When monoclinic TaNbO<sub>2</sub>N<sub>2</sub> (space group C2/m, monoclinic) (T/K = 300) is calculated with r²SCAN, the κ<sub>ph</sub> is 8.1 W m-1 K-1, the isotopically pure lattice thermal conductivity is 8.1 W m-1 K-1, the lattice thermal conductivity including grain-boundary scattering (100 nm grains) is 5.2 W m-1 K-1, the lattice thermal diffusivity α<sub>L</sub> is 3.6 mm²/s, the volumetric heat capacity at constant volume is 2.28 MJ/(m³ K) and the heat-capacity-weighted mean anharmonic linewidth relative to frequency (%) is 2.2.

When orthorhombic BaSc<sub>2</sub>S<sub>4</sub> (space group Pnma, orthorhombic) (T/K = 300) is calculated with r²SCAN, the κ<sub>ph</sub> is 3.4 W m-1 K-1, the isotopically pure lattice thermal conductivity is 3.4 W m-1 K-1, the lattice thermal conductivity including grain-boundary scattering (100 nm grains) is 2.4 W m-1 K-1, the lattice thermal diffusivity α<sub>L</sub> is 2.0 mm²/s, the volumetric heat capacity at constant volume is 1.66 MJ/(m³ K) and the heat-capacity-weighted mean anharmonic linewidth relative to frequency (%) is 1.5.

We ran r²SCAN on monoclinic CaMg<sub>4</sub>S<sub>5</sub> (space group C2/m, monoclinic) (T/K = 600) and found that its a-axis lattice thermal conductivity is 3.0 W m-1 K-1, its κ<sub>L</sub> along b is 3.4 W m-1 K-1 and its κ<sub>ph</sub> ∥ c is 2.9 W m-1 K-1.

We ran r2SCAN+U on tetragonal MnCrGeO<sub>6</sub> (space group P4<sub>2</sub>nm, tetragonal) (T/K = 300) and found that its a-axis lattice thermal conductivity is 23 W m-1 K-1, its κ<sub>L</sub> along b is 23 W m-1 K-1 and its κ<sub>ph</sub> ∥ c is 28 W m-1 K-1.